Calculated properties

DFT (PBEsol) gives eta-Mn3N2 [I4/mmm] (uniaxial strain ε = -1.6% along [001]) a net spin moment of 0.00 μB per atom.

HSE12s predicts that V2Zn5Fe [C222] (remark: doubtful: the cell isn't fully relaxed) has a net spin moment of 1.02 μB per atom.

PBEsol+SOC predicts that Pd2Ni [I4/mmm] (uniaxial strain ε = +3% along [001]) has a net spin moment of 0.46 μB per atom.

r2SCAN+SOC gives ZrTaFe2 [P4/mmm] a net spin moment of 0.35 μB per atom.

DFT (PBEsol) predicts that CrCu3As2 [P-4m2] has a net spin moment of 0.28 μB per atom.

hybrid DFT (HSE06) predicts that Y2VAu3 [R-3m] has a net spin moment of 0.74 μB per atom.

DFT (r2SCAN) predicts that NaFe2IO6 [R3] has a net spin moment of 0.00 μB per atom.

DFT (r2SCAN) gives FeNi2MgN [P4/mmm] a net spin moment of 0.56 μB per atom.